Calculated properties

crystal	system	method	remark	energy to remove a neutral SiH fragment to infinity without any relaxation [eV]
hydrogen-terminated silicon (110) surface with one H on each topmost atom	recoil ejection of SiH from the surface, kick 25° from the outward normal at a random open azimuth to the group SiH as a whole, which has 3 Si-Si bonds to the surface and whose Si lies 1.22 Å below the highest atom, 1.25 nm² cell at 0 K	HSE06 on r2SCAN geometries	the same calculation in r2SCAN missed its lab check on differences between elements' cohesive energies	7.37